Simulation summary

* tungsten carbide [P-6m2], WC structure, under uniaxial compressive stress along [10-10]: r²SCAN d(W–C) of the most stretched bond at compressive strain εc = 10% 2.202 Å, d(W–C) of the most stretched bond at compressive strain εc = 12% 2.206 Å, d(W–C) of the most stretched bond at compressive strain εc = 14% 2.213 Å